Computed values

Task: estimate the rVV10 result for TiWMoSe6 (P3m1).
Answer: lowest ω_opt(Γ) (< 0 if imaginary) 19.13 cm^-1